Simulation summary

compound, symmetry, case, method, remark, result
Mo2CrO8, P-3m1, constrained to the WMo2O8 lattice, r2SCAN+rVV10, -, net magnetization 0.2 Bohr magnetons per atom
VO2, Cmcm, +2.25% biaxial strain parallel to (001), DFT (r2SCAN), "doubtful: the cells may be in different spin or electronic states, so their differences needn't come from the stated change", ε_⊥ (normal to the (001) plane) -4.021 %
Cd5Hg3S8, P3m1, P3m1 order with 38% unlike pairs, TPSSh, -, calculated minimum direct band gap 1.145 eV; median optical transition energy E_med 5.793 eV
FeAu2In, Pmmm, +1.5% uniaxial strain along [100], DFT (PBEsol), -, distance from Au to its farthest first-shell neighbor 2.879 Å; average transverse strain -0.570 %